First-principles data

According to DFT-PBEsol, Sn3PbSeS3 (P4/mmm) (remark: doubtful: the cell and its end members may not have kept one structure) has an alloy formation enthalpy from the Pm-3m parent compounds Sn3PbSe4 and Sn3PbS4 of 12.32 meV atom⁻¹.